## ZrCoPdIn in No. 216
DFT-r2SCAN results
In 5s orbital occupancy per atom: 1.1
E$_F$-referenced center of mass of the occupied In 5s partial DOS: -6.61 eV
In 5p orbital occupancy per atom: 2.6
E$_F$-referenced center of mass of the occupied In 5p partial DOS: -3.08 eV

## Mn2YBa2F11 in P3_2
r2SCAN+U results
computed E$_g$^dir: 4.20 eV

## Sn$_2$BiTe in No. 141
r2SCAN+rVV10 results
optical reflectivity R at 450 nm: 82 %
optical reflectivity R at 550 nm: 79 %
optical reflectivity R at 633 nm: 79 %
optical reflectivity R at 650 nm: 78 %

## TiTa$_2$Nb in No. 123
DFT-r2SCAN results
net spin moment: 0.0 Bohr magnetons per atom

## Cs3Rb2PuF9 in P-3m1
DFT-r2SCAN results
net spin moment: 0.3 Bohr magnetons per atom

## Pt6Ga8Al in R-3
DFT-r2SCAN results
wavelength of the reflectance dip: 670 nm
reflectance at the dip: 45 %

## La$_3$Rh$_2$Cu$_4$ in No. 12
DFT-r2SCAN results
La 5d orbital occupancy per atom: 2.2
E$_F$-referenced center of mass of the occupied La 5d partial DOS: -2.47 eV
La 4f orbital occupancy per atom: 0.2
E$_F$-referenced center of mass of the occupied La 4f partial DOS: -2.00 eV
Rh 4d orbital occupancy per atom: 8.5
E$_F$-referenced center of mass of the occupied Rh 4d partial DOS: -2.20 eV

## LaMgCo$_2$Ge$_2$ in No. 99
DFT-r2SCAN results
minimum cobalt–germanium bond distance d$_{min}$: 2.35 angstrom
minimum magnesium–cobalt bond distance d$_{min}$: 2.74 angstrom
minimum lanthanum–cobalt bond distance d$_{min}$: 3.06 angstrom

## Rb2Re3S6 in C2/c
DFT-r2SCAN results
hole eff. mass (b direction): 0.90 mₑ
hole effective mass along the c axis: 1.4 mₑ
m$_h$* (⊥ bc plane): 4.1 mₑ

## La$_2$Pd$_4$InAl in No. 164
DFT-r2SCAN results
wavelength of the reflectance dip: 530 nm
reflectance at the dip: 35 %

## Hf$_6$GaAs$_2$ in No. 189
DFT-r2SCAN results
wavelength of the reflectance dip: 410 nm
reflectance at the dip: 38 %

## ZnNiMnTe3 in P21/m
r2SCAN+rVV10 results
unscreened plasma frequency: 2.09 eV
Fermi velocity v$_F$ (rms): 3.36 ×10⁵ m/s
product of resistivity and mean free path: 40.5 ×10⁻¹⁶ Ω m²
smallest principal plasma frequency: 1.25 eV
max. plasma freq.: 3.00 eV
ρ$_{0λ}$ along the best axis: 20.9 ×10⁻¹⁶ Ω m²